Relaxed structures from a DFT study of these cases:
- an O vacancy with added 2 H near the interface of Al2O3 on In0.5Ga0.5As(110)
- an O vacancy near the interface of Al2O3 on In0.5Ga0.5As(110)

They can include metastable forms and reference structures, such as a clean host or a free molecule. Learned potentials proposed many of the starting structures, and made any amorphous part.

A periodic cell (Al60As54Ga30H6In24O89, charge +3, net moment 1 μB), relaxed in r2SCAN:
263
Lattice="11.849 0 0 0 12.4576 0 0.4713 -0.3127 30.4117" pbc="T T T"
As 1.624 4.054 0.182
As 1.623 8.155 0.245
As 7.374 8.215 0.188
As 7.814 4.069 0.419
As 1.59 12.353 0.361
Ga 3.083 6.089 0.508
Ga 9.091 1.842 0.637
Ga 8.896 6.384 0.656
Ga 8.942 9.996 0.738
Ga 2.722 10.229 0.827
As 7.73 12.237 0.813
Ga 2.697 2.01 0.921
H 8.512 12.264 2.111
In 0.203 4.097 2.386
In 6.105 4.123 2.479
In 0.241 8.181 2.465
In 6.063 8.176 2.467
In 0.155 12.314 2.546
As 10.472 1.997 2.646
As 4.437 2.087 2.643
As 4.424 6.142 2.603
As 10.408 6.164 2.585
As 4.402 10.222 2.62
As 10.422 10.214 2.684
In 5.833 12.366 2.705
Ga 8.976 2.003 4.648
As 1.676 4.112 4.604
As 7.631 4.1 4.625
Ga 9.009 6.169 4.65
As 1.717 8.214 4.648
As 7.607 8.233 4.617
Ga 3.053 2.043 4.717
Ga 3.107 6.141 4.673
Ga 3.057 10.291 4.694
Ga 8.969 10.298 4.694
As 1.719 12.392 4.668
As 7.578 12.394 4.698
In 11.943 -0.029 6.715
As 10.332 2.047 6.726
In 6.035 4.121 6.715
In 11.938 4.119 6.685
As 10.336 6.199 6.744
In 6.033 8.255 6.715
In 11.932 8.27 6.692
As 4.437 10.345 6.739
In 6.019 -0.025 6.802
As 4.418 2.059 6.787
As 4.425 6.193 6.758
As 10.334 10.36 6.761
As 1.673 -0.004 8.811
Ga 3.031 2.078 8.843
Ga 8.977 2.069 8.802
As 7.613 4.146 8.816
As 1.658 4.151 8.801
Ga 3.028 6.221 8.792
Ga 8.982 6.215 8.824
As 1.659 8.303 8.792
As 7.622 8.295 8.815
Ga 3.035 10.367 8.764
Ga 8.973 10.377 8.834
As 7.612 0.002 8.881
As 4.414 6.247 10.841
As 4.451 10.394 10.784
In 11.909 0.016 10.872
As 4.402 2.103 10.924
As 10.313 2.105 10.889
In 6.011 4.173 10.89
In 11.93 4.164 10.895
As 10.328 6.248 10.925
In 6.026 8.303 10.89
In 11.914 8.34 10.873
As 10.29 10.405 10.936
In 6.002 0.036 10.954
Ga 3.121 10.411 12.819
As 1.724 0.003 12.923
Ga 8.914 2.137 12.934
Ga 3.056 6.27 12.878
As 1.717 8.359 12.919
Ga 3.073 2.094 13.012
As 1.724 4.184 12.959
As 7.549 4.225 13.025
Ga 8.943 6.287 12.988
As 7.536 8.325 13.043
Ga 8.861 10.434 12.979
As 7.542 0.087 13.085
In 11.772 -0.035 14.797
As 4.605 10.546 14.816
As 10.412 2.153 14.899
In 11.902 8.467 14.927
In 11.956 4.227 14.991
As 4.26 6.305 15.027
As 10.383 6.318 15.041
As 10.19 10.394 15.047
In 5.889 4.226 15.09
As 4.41 2.088 15.167
In 5.96 8.314 15.173
In 6.302 0.114 15.442
Ga 2.951 10.451 16.534
Ga 2.53 6.525 16.777
As 1.615 0.144 16.882
As 7.831 4.06 16.922
Ga 2.771 2.307 16.998
Ga 9.316 2.03 17.078
Ga 8.961 6.235 17.055
As 1.392 8.683 17.171
As 1.306 4.367 17.339
As 7.531 8.25 17.304
Ga 9.187 10.273 17.336
As 7.911 0.076 17.595
H 4.041 10.926 17.744
H 7.187 4.026 18.285
O 3.532 6.64 18.368
O 10.487 2.739 18.519
O 3.64 1.605 18.7
H 0.675 10.158 18.728
Al 3.794 -0.178 18.755
O 9.921 5.732 18.892
Al 0.548 0.054 18.969
Al 11.107 4.4 18.999
O 5.112 4.159 19.137
O 10.66 0.299 19.222
Al 3.881 5.321 19.447
O 5.437 12.102 19.36
O 5.119 9.034 19.471
Al 10.105 9.206 19.54
O 0.735 10.789 19.514
Al 3.865 7.86 19.601
Al 7.001 8.63 19.742
H 10.266 12.01 19.708
Al 4.187 2.744 19.95
O 8.794 8.072 19.978
Al 10.889 1.935 20.13
O 0.875 1.338 20.193
O 2.887 4.062 20.196
O 3.323 11.158 20.165
Al 8.998 6.352 20.298
O 7.086 10.343 20.257
Al 5.181 10.592 20.333
Al 6.365 0.654 20.444
O 6.065 2.359 20.398
Al 6.378 4.101 20.402
O 2.353 8.372 20.409
O 7.406 5.554 20.524
O 0.871 5.753 20.501
O 4.551 6.548 20.551
O 11.413 8.546 20.647
Al 2.011 10.102 20.578
O 10.915 3.707 20.688
O 9.95 10.582 20.785
Al 0.89 7.403 20.99
O 7.992 0.393 21.11
Al 8.323 11.101 21.222
O 3.631 2.011 21.525
Al 1.783 4.606 21.474
O 6.723 7.99 21.472
Al 1.905 1.707 21.608
Al 5.961 6.381 21.636
O 10.357 1.274 21.724
O 5.394 0.259 21.884
O 5.537 4.553 21.896
O 9.888 6.088 21.859
Al 11.176 9.935 21.983
O 1.197 10.034 22.133
O 5.051 10.132 22.09
Al 10.26 4.338 22.205
Al 8.552 1.511 22.401
O 1.215 3.14 22.36
O 8.83 3.344 22.609
Al 6.544 9.289 22.68
O 1.387 0.467 22.799
Al 5.014 1.867 22.814
O 2.696 5.354 22.79
O 0.653 7.163 22.793
O 7.863 10.5 22.777
Al 11.39 0.471 22.926
Al 10.704 7.189 23.073
Al 4.765 11.579 23.106
O 6.815 2.051 23.222
O 5.222 6.589 23.208
O 10.453 8.901 23.226
O 10.996 11.281 23.261
Al 4.454 4.973 23.388
O 11.297 4.481 23.621
Al 1.933 9.609 23.7
O 8.953 0.51 23.867
O 2.922 8.164 23.893
O 4.149 0.68 23.997
O 4.463 3.285 23.968
Al 7.628 3.424 24.022
Al 2.038 6.571 23.962
Al 0.626 3.047 24.149
O 3.162 10.888 24.071
O 11.332 1.642 24.239
O 6.126 11.601 24.204
Al 2.372 0.492 24.329
O 6.14 8.702 24.276
Al 7.889 11.534 24.359
Al 4.565 7.625 24.459
Al 10.683 10.088 24.637
O 6.771 4.702 24.719
O 10.149 6.686 24.652
O 2.144 2.196 24.799
O 0.687 9.726 24.915
O 3.67 5.968 24.957
Al 9.8 1.499 25.095
O 8.864 10.271 25.11
Al 11.289 5.313 25.25
O 8.821 2.957 25.309
O 0.954 6.364 25.417
Al 3.745 2.705 25.474
Al 5.681 0.179 25.567
O 12.15 3.792 25.761
Al 3.22 10.907 25.91
O 2.1 -0.188 25.96
O 7.442 0.122 25.985
Al 6.558 8.45 25.988
O 7.541 6.95 26.107
Al 9.297 6.973 26.196
O 4.824 8.121 26.207
O 4.925 1.623 26.335
Al 6.827 5.281 26.353
O 4.822 11.268 26.394
O 10.779 10.227 26.451
O 3.036 3.889 26.669
Al 3.807 5.533 26.689
O 10.096 1.395 26.794
O 10.246 5.585 26.76
O 2.491 9.615 26.832
Al 0.641 9.855 26.798
Al 8.985 10.017 26.892
Al 8.955 2.994 27.13
O 7.102 9.744 27.057
Al 1.352 3.601 27.171
O 5.382 5.396 27.204
Al 1.193 6.737 27.175
O 9.444 8.287 27.358
O 7.744 4.265 27.495
O 2.902 6.871 27.484
O 12.158 8.19 27.622
Al 3.71 8.48 27.575
Al 7.828 0.224 27.716
Al 1.754 0.294 27.721
O 0.937 1.932 27.743
Al 5.695 10.609 27.84
O 0.762 5.159 27.934
O 0.527 11.43 27.933
O 9.064 11.436 28.015
Al 4.889 1.18 28.162
Al 11.084 1.804 28.198
O 7.974 1.9 28.167
O 6.181 -0.197 28.349
O 3.338 0.493 28.307
O 10.374 3.432 28.292
Al 10.874 5.121 28.355
O 4.652 9.484 28.615
Al 10.681 8.177 28.672
Al 6.944 3.264 28.838
Al 10.745 11.432 28.772
O 5.403 2.562 29.019
O 10.537 6.51 29.376
O 10.705 0.669 29.467
O 10.602 9.767 29.5
H 4.62 5.814 29.776

A periodic cell (Al60As54Ga30H6In24O89, charge +3, net moment 1 μB), relaxed in r2SCAN:
263
Lattice="11.849 0 0 0 12.4576 0 0.4713 -0.3127 30.4117" pbc="T T T"
As 1.622 4.07 0.175
As 1.612 8.177 0.239
As 7.37 8.224 0.189
As 7.804 4.072 0.428
As 1.587 12.375 0.361
Ga 3.074 6.116 0.507
Ga 9.081 1.844 0.648
Ga 8.885 6.387 0.663
Ga 8.936 10.001 0.75
Ga 2.712 10.249 0.831
As 7.721 12.243 0.818
Ga 2.697 2.029 0.919
H 8.501 12.271 2.117
In 0.199 4.114 2.381
In 6.094 4.143 2.486
In 0.235 8.199 2.463
In 6.054 8.195 2.467
In 0.15 12.333 2.546
As 10.468 2.014 2.649
As 4.43 2.106 2.645
As 4.416 6.161 2.6
As 10.404 6.18 2.581
As 4.396 10.242 2.617
As 10.42 10.232 2.689
In 5.825 12.387 2.711
As 1.671 4.136 4.599
As 7.627 4.125 4.625
Ga 9.004 6.194 4.641
As 1.713 8.239 4.644
As 7.602 8.258 4.611
As 1.712 -0.041 4.668
As 7.574 -0.038 4.7
Ga 8.971 2.03 4.652
Ga 3.046 2.067 4.717
Ga 3.101 6.166 4.671
Ga 3.052 10.316 4.691
Ga 8.963 10.324 4.696
In 11.937 0.004 6.717
As 10.327 2.08 6.73
In 11.935 4.15 6.683
In 6.028 4.151 6.712
As 10.335 6.232 6.725
In 6.026 8.289 6.707
In 11.928 8.305 6.686
As 4.434 10.38 6.732
In 6.017 0.009 6.805
As 4.413 2.09 6.785
As 4.42 6.225 6.753
As 10.328 10.393 6.762
As 1.667 0.036 8.812
Ga 3.027 2.116 8.841
Ga 8.973 2.11 8.809
As 1.655 4.19 8.798
As 7.607 4.186 8.808
Ga 3.025 6.26 8.788
Ga 8.974 6.255 8.793
As 1.659 8.345 8.782
As 7.615 8.336 8.804
Ga 3.032 10.41 8.755
Ga 8.968 10.417 8.835
As 7.608 0.044 8.885
As 4.407 6.295 10.837
As 4.447 10.452 10.773
In 11.906 0.066 10.878
As 4.396 2.152 10.922
As 10.31 2.151 10.897
In 6.005 4.218 10.883
In 11.929 4.205 10.894
As 10.334 6.295 10.872
In 6.016 8.357 10.877
In 11.914 8.393 10.862
As 10.288 10.455 10.937
In 6.003 0.089 10.964
Ga 3.111 10.485 12.804
As 1.713 0.072 12.93
Ga 3.041 6.319 12.871
Ga 8.935 6.335 12.908
As 1.72 8.426 12.904
Ga 3.071 2.158 13.014
Ga 8.92 2.182 12.953
As 1.703 4.239 12.971
As 7.551 4.268 13.008
As 7.54 8.381 13.018
Ga 8.864 10.496 12.985
As 7.537 0.141 13.1
In 11.802 0.041 14.847
As 4.601 10.642 14.787
As 10.415 6.399 14.92
In 11.907 8.566 14.91
As 10.387 2.202 14.955
In 11.945 4.26 15.024
As 4.274 6.345 15.001
In 5.913 4.276 15.093
In 5.913 8.398 15.108
As 10.186 10.485 15.063
As 4.401 2.146 15.172
In 6.299 0.203 15.466
Ga 2.966 10.489 16.513
Ga 8.815 6.428 16.73
Ga 2.558 6.503 16.758
As 7.873 4.189 16.918
As 1.594 0.118 16.968
Ga 2.757 2.288 17.015
As 1.45 8.683 17.122
Ga 9.383 2.097 17.198
As 7.471 8.397 17.247
Ga 9.15 10.424 17.344
As 1.331 4.368 17.352
As 7.879 0.192 17.644
H 4.035 10.89 17.758
H 7.144 4.375 18.219
O 3.542 6.612 18.371
O 10.478 2.898 18.566
H 0.704 10.063 18.646
O 3.655 1.59 18.696
Al 3.74 12.257 18.761
Al 0.342 -0.038 19.009
O 10.155 5.871 19.118
O 10.56 0.381 19.175
O 5.157 4.123 19.15
Al 11.222 4.463 19.168
Al 3.918 5.284 19.436
Al 10.057 9.232 19.439
O 5.391 12.075 19.367
O 5.12 9.019 19.489
O 0.648 10.649 19.479
H 11.044 7.176 19.592
Al 3.878 7.831 19.599
Al 6.997 8.636 19.735
O 8.763 8.075 19.934
Al 4.209 2.698 19.957
Al 10.841 1.87 20.1
O 11.395 8.018 20.064
O 0.871 1.223 20.238
O 2.938 4.026 20.209
O 3.281 11.112 20.178
Al 8.986 6.363 20.346
O 7.102 10.346 20.257
Al 5.163 10.581 20.346
Al 6.384 0.61 20.42
O 6.07 2.324 20.439
Al 6.397 4.065 20.437
O 2.349 8.321 20.422
O 7.416 5.529 20.533
O 0.88 5.604 20.498
O 4.568 6.521 20.546
Al 1.961 10.055 20.534
O 10.943 3.642 20.782
O 10.013 10.39 20.851
Al 0.956 7.265 20.951
O 7.998 0.369 21.128
Al 8.391 11.093 21.179
O 3.627 1.955 21.527
Al 1.831 4.505 21.502
O 6.741 7.976 21.471
Al 1.9 1.625 21.61
Al 5.973 6.368 21.638
O 10.337 1.263 21.77
O 5.402 0.217 21.878
O 5.564 4.54 21.923
O 9.851 6.087 21.933
O 1.085 9.943 22.083
O 5.065 10.098 22.095
Al 10.247 4.316 22.246
Al 11.125 10.113 22.168
Al 8.554 1.492 22.413
O 1.255 3.073 22.403
O 8.804 3.337 22.643
O 0.643 7.147 22.734
Al 6.584 9.29 22.671
O 1.375 0.422 22.846
Al 5.013 1.825 22.805
O 2.707 5.333 22.789
O 7.916 10.5 22.76
Al 11.388 0.526 22.967
Al 10.708 7.172 23.105
Al 4.775 11.546 23.103
O 6.799 2.02 23.246
O 5.221 6.584 23.203
O 10.487 8.899 23.238
Al 4.491 4.951 23.412
O 10.983 11.347 23.41
O 11.313 4.482 23.644
Al 1.897 9.572 23.687
O 8.941 0.513 23.9
O 2.907 8.141 23.87
O 4.155 0.633 24.006
O 4.447 3.252 23.962
Al 7.596 3.401 24.042
Al 2.053 6.539 23.961
O 3.135 10.843 24.052
Al 0.647 3.042 24.179
O 6.137 11.56 24.203
O 11.326 1.672 24.284
O 6.164 8.689 24.265
Al 2.374 0.473 24.353
Al 4.568 7.628 24.443
Al 7.901 11.518 24.361
O 6.712 4.671 24.736
O 10.172 6.704 24.693
Al 10.675 10.066 24.726
O 2.151 2.168 24.839
O 0.67 9.697 24.928
O 3.678 5.955 24.958
Al 9.783 1.508 25.116
O 8.867 10.246 25.136
O 8.799 2.962 25.334
Al 11.3 5.304 25.274
O 0.961 6.367 25.411
Al 3.753 2.692 25.485
Al 5.677 0.158 25.554
O 12.178 3.796 25.784
Al 3.216 10.871 25.896
O 2.096 -0.227 25.969
O 7.433 0.097 25.993
Al 6.56 8.437 25.98
O 7.543 6.934 26.103
Al 9.296 6.956 26.229
O 4.818 8.127 26.187
O 4.933 1.606 26.333
Al 6.817 5.271 26.365
O 4.815 11.248 26.384
O 10.777 10.207 26.511
O 3.051 3.88 26.683
Al 3.812 5.525 26.694
O 10.084 1.393 26.812
O 10.245 5.564 26.777
O 2.489 9.588 26.832
Al 0.649 9.841 26.835
Al 8.965 9.997 26.93
O 7.094 9.724 27.064
Al 8.948 2.992 27.154
Al 1.369 3.591 27.201
O 5.382 5.422 27.227
Al 1.197 6.73 27.179
O 9.434 8.269 27.388
O 7.734 4.263 27.511
O 2.905 6.861 27.483
O 12.154 8.175 27.634
Al 3.716 8.464 27.575
Al 7.82 0.218 27.722
Al 1.758 0.277 27.731
O 0.938 1.916 27.752
Al 5.687 10.6 27.837
O 0.767 5.158 27.943
O 0.535 11.413 27.95
O 9.052 11.428 28.031
Al 4.892 1.17 28.161
Al 11.085 1.795 28.211
O 7.961 1.894 28.179
O 3.344 0.484 28.303
O 10.375 3.423 28.313
O 6.174 -0.209 28.351
Al 10.882 5.109 28.375
O 4.652 9.471 28.613
Al 10.682 8.167 28.695
Al 10.743 11.422 28.778
Al 6.934 3.26 28.854
O 5.391 2.557 29.019
O 10.539 6.5 29.39
O 10.705 0.656 29.473
O 10.601 9.761 29.511
H 4.612 5.838 29.775

A periodic cell (Al60As54Ga30H6In24O89, charge +3, net moment 1 μB), relaxed in r2SCAN:
263
Lattice="11.849 0 0 0 12.4576 0 0.4713 -0.3127 30.4117" pbc="T T T"
As 1.588 4.08 0.166
As 1.558 8.191 0.212
As 7.348 8.25 0.189
As 1.55 12.384 0.343
As 7.785 4.108 0.428
Ga 3.029 6.151 0.512
Ga 9.053 1.894 0.668
Ga 8.868 6.426 0.674
Ga 8.918 10.026 0.755
As 7.7 12.272 0.802
Ga 2.654 2.042 0.93
Ga 2.664 10.255 0.854
H 8.484 12.286 2.098
In 0.168 4.104 2.386
In 6.063 4.13 2.503
In 0.218 8.187 2.47
In 6.024 8.18 2.476
In 0.118 12.326 2.547
As 4.398 2.082 2.647
As 4.389 6.137 2.598
As 10.383 6.169 2.593
As 4.361 10.219 2.626
As 10.441 2.003 2.67
As 10.4 10.214 2.694
In 5.795 12.366 2.705
As 1.651 4.094 4.604
As 7.605 4.076 4.643
As 7.579 8.211 4.622
Ga 3.016 2.028 4.726
Ga 8.944 1.992 4.682
Ga 3.084 6.13 4.683
Ga 8.976 6.157 4.666
As 1.696 8.191 4.65
Ga 3.026 10.278 4.712
Ga 8.939 10.282 4.702
As 1.688 12.371 4.669
As 7.553 12.371 4.693
In 6.014 4.071 6.742
In 11.911 4.073 6.688
In 6.008 8.209 6.727
In 11.91 8.218 6.696
In 11.918 12.38 6.726
As 4.394 2.007 6.794
As 10.315 1.992 6.764
As 4.409 6.136 6.769
As 10.315 6.145 6.759
As 4.415 10.292 6.755
As 10.317 10.303 6.765
In 5.99 12.386 6.795
As 1.658 -0.073 8.829
Ga 3.008 2.018 8.844
Ga 8.963 2.006 8.848
As 1.637 4.082 8.812
Ga 8.961 6.149 8.837
Ga 3.016 6.15 8.801
As 1.646 8.226 8.803
As 7.606 8.223 8.832
Ga 3.014 10.299 8.777
Ga 8.957 10.307 8.831
As 7.605 -0.069 8.872
As 7.599 4.072 8.856
As 4.439 10.295 10.803
In 11.902 -0.068 10.896
In 5.978 -0.049 10.92
As 4.39 2.019 10.933
In 6.02 4.073 10.948
In 11.915 4.078 10.906
As 4.412 6.14 10.86
In 6.012 8.208 10.906
In 11.897 8.233 10.877
As 10.293 10.313 10.934
As 10.306 2.012 10.968
As 10.304 6.15 10.951
Ga 3.092 10.283 12.817
As 1.739 -0.103 12.946
Ga 3.062 6.141 12.89
As 1.707 8.226 12.933
Ga 3.061 2.011 13.007
Ga 8.925 2.027 13.037
As 1.689 4.077 12.995
Ga 8.932 6.17 13.018
Ga 8.86 10.335 12.953
As 7.537 -0.02 13.053
As 7.545 4.102 13.127
As 7.544 8.227 13.068
As 4.516 10.373 14.85
In 11.874 -0.148 14.879
In 11.898 8.329 14.939
As 4.32 6.172 15.025
As 10.224 10.301 15.001
As 10.425 1.976 15.075
In 11.943 4.097 15.058
As 10.368 6.192 15.077
As 4.345 2.017 15.199
In 5.968 8.197 15.18
In 6.12 -0.006 15.28
In 5.949 4.089 15.26
Ga 2.923 10.407 16.634
Ga 2.587 6.459 16.72
Ga 2.706 2.233 17.044
As 1.549 0.015 17.121
As 7.937 3.806 17.084
Ga 9.009 6.026 17.113
As 7.956 -0.134 17.241
As 1.392 8.574 17.186
Ga 9.148 10.11 17.207
As 1.381 4.356 17.343
Ga 9.692 1.782 17.447
As 7.569 8.071 17.355
H 4.103 10.924 17.739
O 3.562 6.661 18.333
H 7.379 3.881 18.504
O 10.636 3.057 18.568
Al 3.749 -0.148 18.72
O 3.636 1.64 18.716
O 10.029 5.842 18.928
O 10.527 0.652 18.991
O 5.14 4.189 19.11
H 0.323 8.401 19.05
Al 12.133 0.001 19.18
Al 11.346 4.625 19.181
O 5.434 12.175 19.34
Al 3.928 5.359 19.416
O 5.078 9.104 19.416
Al 10.186 9.396 19.356
Al 3.854 7.898 19.544
Al 6.86 8.692 19.653
Al 4.188 2.788 19.945
O 11.625 8.351 19.939
Al 10.897 2.084 20.103
O 3.299 11.166 20.106
O 2.922 4.125 20.194
O 8.941 8.139 20.162
O 7.078 10.379 20.172
O 0.443 11.009 20.184
O 0.808 1.409 20.254
Al 9.048 6.307 20.304
Al 5.134 10.659 20.303
O 6.036 2.395 20.406
Al 6.41 4.129 20.364
O 0.842 5.692 20.416
O 2.367 8.405 20.368
Al 6.282 0.699 20.513
O 7.439 5.6 20.503
O 4.593 6.613 20.503
Al 1.952 10.167 20.566
O 10.92 3.817 20.797
O 9.898 10.473 20.761
Al 0.98 7.359 20.926
O 7.945 0.447 21.056
H 8.899 8.455 21.084
Al 8.327 11.165 21.116
O 6.756 8.052 21.406
O 3.608 2.064 21.522
Al 1.82 4.611 21.487
Al 1.885 1.746 21.618
Al 5.985 6.424 21.601
O 10.312 1.361 21.691
O 5.314 0.272 21.897
O 5.587 4.606 21.873
O 9.89 6.174 21.894
Al 11.343 10.313 21.854
O 5.042 10.17 22.053
O 1.269 9.89 22.169
Al 10.225 4.403 22.285
Al 8.537 1.564 22.36
O 1.23 3.193 22.405
O 8.779 3.411 22.618
Al 6.537 9.354 22.636
O 2.753 5.406 22.748
O 0.686 7.136 22.689
O 7.851 10.565 22.684
O 1.373 0.531 22.829
Al 4.96 1.887 22.831
Al 11.374 0.624 22.901
O 10.589 9.019 22.942
Al 10.776 7.293 23.059
Al 4.726 11.587 23.136
O 6.777 2.073 23.196
O 5.268 6.644 23.175
O 11.043 11.418 23.231
Al 4.545 5.006 23.405
O 11.279 4.563 23.67
Al 1.989 9.588 23.729
O 8.947 0.557 23.822
O 2.966 8.15 23.884
O 4.1 0.7 23.995
O 4.448 3.309 23.957
Al 7.566 3.448 24.017
Al 2.101 6.573 23.953
O 3.207 10.861 24.089
O 11.293 1.752 24.237
Al 0.625 3.121 24.193
O 6.171 8.754 24.232
O 6.136 11.654 24.178
Al 7.904 11.561 24.297
Al 2.336 0.569 24.358
Al 4.609 7.656 24.444
Al 10.723 10.118 24.524
O 6.689 4.733 24.704
O 10.237 6.882 24.659
O 2.136 2.259 24.839
O 3.729 5.972 24.94
O 0.69 9.704 24.874
O 8.882 10.261 24.998
Al 9.755 1.543 25.086
O 8.761 2.992 25.298
Al 11.33 5.409 25.27
O 1.004 6.432 25.396
Al 3.752 2.753 25.49
Al 5.73 0.211 25.573
O 12.183 3.88 25.789
Al 3.237 10.965 25.921
O 2.073 -0.168 25.953
O 7.497 0.148 25.956
Al 6.592 8.51 25.95
O 7.573 7.002 26.054
Al 9.327 7.073 26.188
O 4.858 8.171 26.172
O 4.958 1.663 26.306
Al 6.838 5.341 26.341
O 10.791 10.309 26.332
O 4.85 11.312 26.377
O 3.058 3.938 26.692
Al 3.833 5.576 26.695
O 10.245 5.657 26.727
O 10.092 1.469 26.778
O 2.498 9.658 26.807
Al 0.629 9.91 26.76
Al 9.028 10.092 26.818
O 7.139 9.814 26.995
Al 8.954 3.051 27.12
Al 1.369 3.66 27.218
O 5.409 5.489 27.211
Al 1.214 6.815 27.175
O 9.462 8.38 27.346
O 7.748 4.324 27.479
O 2.927 6.929 27.453
Al 3.738 8.533 27.544
O 12.145 8.257 27.588
Al 1.74 0.323 27.745
Al 7.867 0.275 27.7
O 0.933 1.972 27.74
Al 5.735 10.652 27.816
O 0.762 5.245 27.927
O 0.504 11.459 27.919
O 9.103 11.484 27.975
Al 4.902 1.218 28.145
O 7.974 1.955 28.148
Al 11.077 1.863 28.198
O 6.211 -0.147 28.311
O 3.353 0.519 28.251
O 10.377 3.5 28.268
Al 10.869 5.192 28.34
O 4.694 9.522 28.573
Al 10.687 8.241 28.681
Al 6.945 3.317 28.832
Al 10.749 11.488 28.813
O 5.4 2.616 28.978
O 10.517 6.573 29.354
O 10.691 0.729 29.462
O 10.6 9.821 29.513
H 4.568 5.848 29.776
